crystal	system	functional	remark	result
dissociative electron capture by Sb(CF₃)₃ in the gas phase giving Sb(CF₃)₂ + CF₃⁻	-	PBE0-D3(BJ)//ωB97X-D3(BJ)	not checked against measurements	thermodynamic energy threshold E_thr at 0 K 0.70 eV
vapor-phase Pt(CO)₂(OH₂) splitting into neutral Pt(CO)(OH₂) and CO fragments	-	CCSD(T)//ωB97X-D3(BJ)	not checked against measurements	bond dissociation energy at 0 K 0.76 eV
O⁻ + SBr₂⁺ ion-pair channel of gas-phase SOBr₂ under electron impact	-	r²SCAN-D4//ωB97X-D3(BJ)	not checked against measurements	thermodynamic energy threshold E_thr at 0 K 11.95 eV
free pair of neutral beryllium and bismuth atoms	lowest-lying state found, taken as positive with the positive pole at Bi	scalar-relativistic r²SCAN	-	permanent dipole moment (PDM) at R = 1.6 Å -1.32 D; permanent dipole moment (PDM) at R = 1.8 Å -1.85 D; permanent dipole moment (PDM) at R = 2 Å -2.07 D; permanent dipole moment (PDM) at R = 2.2 Å 0.87 D
a-InGaZnO₄ (cooling rate 270 K/ps)	Zn atom (neighbours O at 1.90, 1.91, 1.99 and 2.22 Å; nearest metal Zn at 2.68 Å; 2.7 Å from the defect) at an O vacancy (charge +2; the missing O was bonded to 2 Ga and 1 Zn; nearest metals Ga at 2.1 Å, Ga at 2.7 Å, Zn at 2.7 Å, Ga at 3.4 Å and Zn at 3.9 Å)	HSE06 on r²SCAN geometries	such values missed their lab check; a learned potential made the glass	⁶⁷Zn NMR quadrupolar coupling parameter C_Q 38.6 MHz; electric-field-gradient (EFG) asymmetry η 0.88
gaseous RuMeF2	name: difluoro(methyl)ruthenium	CCSD(T)//ωB97X-D3(BJ)	not checked against measurements	VIE 9.75 eV; vertical electron affinity (VEA) 1.80 eV; EA (adiabatic) 1.91 eV; vertical detachment energy of the anion 2.01 eV
Si2Cl6 adsorbed on Si-terminated NbSi2(10-12) precovered with 3.9 CH3O per nm²	1.53 nm² cell	rev-vdW-DF2	this method missed its lab check on clean surfaces; the surface itself rearranges; the layer rearranges into a higher form than its reference, and a lower one may exist; an adsorbed state may be short-lived; it binds differently on the clean surface	change in adsorption energy relative to the clean surface (positive = weaker binding) -0.25 eV
methylated silica glass (SiCOH) with equal numbers of methyl groups and Si atoms (simulation cell Si₂₂C₂₂O₃₃H₆₆)	one triplet O2 molecule, diffusion bottleneck in a single cell, its center 1.19 Å from the closest atom of the guest-free glass, closest contact d(O–H) = 2.53 Å	rev-vdW-DF2 on r²SCAN+rVV10 geometries	not checked against measurements; the glass is a bond-switching model; the search can miss sites where the gas takes an electron or reacts; what the saddle joins is unconfirmed; one of the path's saddles is unconfirmed, so the barrier may be too low; the top is approximate, as no saddle converged	overall permeation barrier along the optimal minimum-energy path (MEP) through the glass, referenced to the isolated gas species 0.11 eV; energy barrier for diffusion along the easiest path through the glass (highest point minus lowest-energy site) 0.25 eV
amorphous In-Zn oxide (In:Zn = 2:1)	In atom (bonded to 5 O; 3.66 Å from the defect) at interstitial H (charge -1; as H on metal; nearest metals In at 1.8 Å, In at 1.9 Å, Zn at 2.9 Å, In at 3.0 Å and Zn at 3.4 Å)	DFT (r2SCAN)	such values missed their lab check, which had only other elements; a learned potential made the glass; usually not the lowest form at this charge	¹¹⁵In C_Q 245 MHz; electric-field-gradient (EFG) asymmetry η 0.55
electron-attachment-induced fragmentation of vapor-phase SiH₂Br₂ into SiH₂Br⁻ and neutral Br	-	B2GP-PLYP-D3(BJ)//ωB97X-D3(BJ)	not checked against measurements	thermodynamic energy threshold E_thr at 0 K 1.99 eV
reaction BC* → B* + C* on Si-terminated tetragonal MoSi2(112)	-	rev-vdW-DF2	not checked against measurements; the surface itself rearranges; an adsorbed atom has sunk below the surface	surface reaction energy ΔE, each adsorbate in its own cell 0.80 eV
2H-tungsten(IV) sulfide	point defect As(S)	r²SCAN+rVV10 with HSE06 band edges + a hydrogenic model with r²SCAN's band mass	this method missed its lab check	acceptor level (-/0) above E_v 0.09 eV; acceptor level (-/0) below E_c 1.49 eV